Calculations on the fluorine-on-oxygen substitutional defect in amorphous indium-gallium-zinc oxide (In:Ga:Zn molar ratio of 1:4:1) (at an O site with original bond lengths of 1.83 and 1.87 Å (Ga–O) and 2.25 Å (In–O)) with HSE (remark: a learned potential made the glass; not checked against measurements; one site in one model) yield an O-vacancy filling reaction energy vs. ½F₂ (q_empty = 0, q_filled = +1, E_F at CBM, favorable below zero) of -4.24 eV and an O-vacancy filling reaction energy vs. ½F₂ (q_empty = +2, q_filled = +1, E_F at CBM, favorable below zero) of -5.09 eV.
Calculations on nitrogen substituting for oxygen in amorphous InGaZnO₄ with a low density of 4.75 g/cm³ (O site, original bond lengths Ga–O 1.88 Å, Zn–O 2.01 Å, In–O 2.26 and 2.45 Å) with r²SCAN (remark: a learned potential made the glass; not checked against measurements, and a related check on crystals missed; one site in one model) yield an O-vacancy filling reaction energy vs. ½N₂ (q_empty = 0, q_filled = -1, E_F at CBM, favorable below zero) of -0.63 eV and an O-vacancy filling reaction energy vs. ½N₂ (q_empty = +2, q_filled = -1, E_F at CBM, favorable below zero) of -0.39 eV.